Simulation summary

Pd3Cu5 intermetallic (Cmmm) by MEAM (force field) → volume per atom 12.4 Å3/atom
V6Mo3Al2Zn intermetallic (Immm) by BEEF-vdW → density of states within about 0.4 eV of the Fermi energy 1.094 states/eV per atom, ΔH_mix relative to V2MoAl (Fm-3m) and V2MoZn (Fm-3m) -0.841 meV per atom
Ag2CdSe4 (I41/a), at 8 GPa by LDA → volume per atom 19.5 Å3/atom
aluminum niobium oxide (AlNbO4) (I-4m2), ε_biax = +1% in the (001) plane by PBEsol → ΔE vs. the undeformed cell 2.202 meV per atom, mean in-plane stress σ∥ (positive = tensile) 3.282 GPa